S1 Se3 Sn2 [Cm, No. 8], ordered Cm structure with 46% unlike-atom pairs; rVV10; energy relative to the Cm ordering with 50% unlike pairs: 0.216 meV atom⁻¹